Simulation summary

Calculations on monoclinic C8H8BrClO (P21/c) with r²SCAN+SOC yield a valence-band spin splitting Δv of 0.00 meV, a valence-band spin-splitting strength αv of 0.00 eV Å, a CB spin splitting of 0.00 meV and a conduction-band spin-splitting coefficient α of 0.00 eV Å. Calculations on EuAlF5 (Immm) with r²SCAN shifted to the HSE06 gap yield a long-wavelength limit of the optical refractive index n∞ of 1.43, a clamped-ion dielectric permittivity ε(∞) of 2.05, a RI at 589 nm of 1.44, a long-wavelength birefringence of 0.027, an optical birefringence at 589 nm of 0.034 and a constringence of 40. With r²SCAN shifted to the HSE06 gap, we obtain for rhombohedral Na3Ga3GeO8 (R-3m) a long-wavelength limit of the optical refractive index n∞ of 1.75, a clamped-ion dielectric permittivity ε(∞) of 3.07, a RI at 589 nm of 1.77, a long-wavelength birefringence of 0.078, an optical birefringence at 589 nm of 0.082 and a constringence of 52. With HSE06, we obtain for triclinic AgCdF6 (P-1) a largest unsigned sphere-projected magnetic moment among silver sites of 0.40 μ_B and a largest unsigned sphere-projected magnetic moment among fluorine sites of 0.22 μ_B. Calculations on monoclinic Ca8MgPd2 (C2/m) with r²SCAN yield a Ca–Pd nearest-neighbor distance of 3.03 angstrom and a Ca–Mg nearest-neighbor distance of 3.43 angstrom. Calculations on tetragonal lead zirconium oxide (I4/mcm) with r²SCAN yield an average net Bader charge per Pb atom of 1.40 e, an average net Bader charge per Zr atom of 2.67 e and an average net Bader charge per O atom of -1.36 e. Calculations on La2Pt4B (P21/m) with r²SCAN yield an interband part of Im ε(ω) at a photon energy of 3 eV of 14 and an interband part of Im ε(ω) at a photon energy of 5 eV of 8.3. With r²SCAN, we obtain for tetragonal La2MgZn4Ga3 (P-4m2) a color coordinate L* of 79, an a* coordinate in CIELAB color space of 1, a yellowness (b*) of -1 and a chroma C* of 1. Calculations on orthorhombic Gd2Ru3Ge5 (Ibam) with r²SCAN yield an average net Bader charge per Gd atom of 1.60 e, an average net Bader charge per Ru atom of -0.72 e and an average net Bader charge per Ge atom of -0.21 e. Calculations on tetragonal Y4Te7 (P-42m) with r²SCAN+rVV10 yield a density of states at the Fermi energy including spin-orbit interaction of 0.14 per eV per atom. Calculations on C20H18 (C2) with r²SCAN+rVV10 yield a ⟨V_Bader⟩(C) of 10.4 Å3 and a ⟨V_Bader⟩(H) of 6.7 Å3. Calculations on TlAtBr4 (C2/c) with r²SCAN+rVV10 yield an energy above the hull (EAH) of 52 meV/atom, a density ρ of 4.96 g/cm³ and a heat of formation with spin-orbit effects included of -0.398 eV/atom. Calculations on Rh2IrGe4 (C2/m) with r²SCAN yield a density of states at the Fermi energy including spin-orbit interaction of 0.35 per eV per atom. With r²SCAN, we obtain for Sc2Pt2Ga (C2/c) a reflectance at 450 nm of 43 %, a reflectance at 550 nm of 47 %, a reflectance at 633 nm of 55 % and a reflectance at 650 nm of 57 %. Calculations on Ca2ZnAs2 (Ibam) with HSE06 yield a computed lowest direct bandgap of 1.34 eV and a computed band gap in the presence of spin-orbit coupling of 0.85 eV. With r²SCAN, we obtain for tetragonal Mg4Pd5Zn (P4/mmm) a computed bandgap energy of 0.00 eV. With r²SCAN+rVV10, we obtain for orthorhombic Y3AlTe6 (Cmc21) a C11 of 94.6 GPa, a C12 of 28.0 GPa, a C13 of 27.9 GPa, a C22 of 78.5 GPa, a C23 of 20.9 GPa and a C33 of 87.5 GPa. Calculations on monoclinic CaMg3Pt (P21/m) with r²SCAN yield a maximum ρλ over the transport axes of 19.3 ×10⁻¹⁶ Ω m². With r²SCAN+rVV10, we obtain for monoclinic La3IrBiO (P21/m) a bulk modulus B0 of 55 GPa. With r²SCAN, we obtain for Mg8PtIn2 (Immm) an atomic volume of 21.2 Å^3/atom. With r²SCAN+rVV10, we obtain for HgV2Te4 (C2/m) a computed bandgap energy of 0.00 eV. Calculations on monoclinic Ca2LaNi4Ga2 (C2/m) with r²SCAN yield a bulk modulus B0 of 75 GPa. With r²SCAN+U shifted to the HSE06 gap, we obtain for monoclinic Rb2UBr2Cl4 (C2/m) a refractive index along the b axis at 589 nm of 1.71, a real part of the refractive index for E ∥ c at 589 nm of 1.72 and a RI (589 nm, ⊥ bc plane) of 1.74. With r²SCAN, we obtain for tetragonal LiCeF5 (I41/a) an ab-plane hole mass of 19 m_0 and a mh* (∥ c) of 17 m_0.